Task: estimate the r2SCAN+rVV10 result for the (201) surface of ullmannite-type NiSbSe (spin-restricted).
Answer: work function Φ 4.77 eV